Task: estimate the HSE06 result for Ag2CuTaTe4 [P-42m].
Answer: calculated band-gap energy 1.75 eV